Computed values

With DFT (r2SCAN), we obtain for Pd$_{2}$Se$_{3}$ (space group Pmmn, No. 59) a volume of 25 Å³/atom.

With DFT (r2SCAN), we obtain for Pt4Si (space group Pbcm) a volume of 15 Å³/atom.